Simulation summary

Task: estimate the DLPNO-CCSD(T)/CBS//B3LYP-D4 plus ωB97M-V/SMD solvation result for the aqueous cleavage of the In-As bond of In(OH)2(H2O)-AsH2 (a cluster model of InAs) by OH⁻ (no further explicit waters, etchant at 1 mol/L, hydrolysis) (remark: this method missed its lab check; the metal has fewer neighbors than in many solids, so may react far more easily than its film; the metal may hold too few waters; with so few waters the barrier may be far off; ωB97M-V's barriers on metals are below measured ones).
Answer: activation free energy at 25 °C (largest rise from the reactants or any earlier minimum) 106.9 kJ/mol and base-10 logarithm of the per-bond Eyring rate in s⁻¹ at 25 °C and an etchant concentration of 1 mol L⁻¹ -5.9